Computed values

PBEsol on r2SCAN geometries run on Ag (space group Fm-3m), W migration by the vacancy mechanism, on Ag's site, paired with a vacancy of Ag finished: transition-state tungsten magnetic moment = 1.80 Bohr magnetons